At the GGA-PBEsol level, Rh5Co7 (P3m1) shows a lattice constant a of 2.598 Å and a unit-cell parameter c of 24.61 Å.